(11-20)-oriented SnPbMgS3 surface (P3m1, trigonal), 5.9 Å thick / LDA / ionization potential: 4.58 eV
(010)-oriented SnSrS2 surface (P21/m, monoclinic), 4.1 Å thick / EV93 / ionization potential: 4.08 eV
ScBiO3 (Pnma), (100) surface, 8.8 Å film / SOGGA / ionization potential: 5.46 eV
(100)-oriented Cd3Mg2Se2Te3 surface (I-4m2, tetragonal), 4.5 Å thick / HSE06 / ionization potential: 6.16 eV
(110)-oriented PbZrO4 surface (I41/a, tetragonal), 3.7 Å thick / WC / ionization potential: 6.52 eV
(11-20)-oriented TlGeSbBr6 surface (P312, trigonal), 10.7 Å thick / HSE06 / ionization potential: 6.76 eV
(010)-oriented AuNaSe2 surface (P21/c, monoclinic), 16.7 Å thick / HSE06 / ionization potential: 5.56 eV
La2GeI2 (R-3m, rhombohedral), atomically thin sheet, 3 layers thick / HSE06 / ionization potential: 5.08 eV
(100)-oriented SrTeF6 surface (C2/m, monoclinic), 4.5 Å thick / HSE06 / ionization potential: 7.50 eV
(110)-oriented Ca3SrGe2 surface (Pmc21, orthorhombic), 8.5 Å thick / r2SCAN / ionization potential: 2.51 eV
(100)-oriented Pb2CsF5 surface (I4/mmm, tetragonal), 11.8 Å thick / HSE06 (remark: doubtful: the cell's symmetry or starting geometry may have kept it from a lower structure) / ionization potential: 5.79 eV
(010)-oriented Ga2Ge2O7 surface (C2/m, monoclinic), 12.8 Å thick / PBEsol / ionization potential: 7.88 eV